First-principles data

Within transition-state theory on RPBE//r2SCAN+rVV10, the reaction C2H5* + H* → C2H6(g) (recombinative desorption) at two top atoms that face each other across a trough (Ga-C2H5 and P-H) on otherwise clean GaP(110) (1.25 nm² cell) (remark: r2SCAN+rVV10 missed its lab check on barriers) is found to have a decadic logarithm of the unimolecular rate constant in s⁻¹ for barrier crossing at 400 °C of 4.0, a decadic logarithm of the unimolecular rate constant in s⁻¹ for barrier crossing at 550 °C of 5.6 and a decadic logarithm of the unimolecular rate constant in s⁻¹ for barrier crossing at 700 °C of 6.7.